Computed values

Formula	Symmetry	System	Theory	Remark	On-site force constant of Si (softest direction) [eV/Å²]	On-site force constant of Si (intermediate direction) [eV/Å²]	On-site force constant of Si (stiffest direction) [eV/Å²]
BN	F-43m	interstitial Si, charge +2	PBEsol	from a small supercell, whose images affect the defect strongly	39.0	44.2	47.5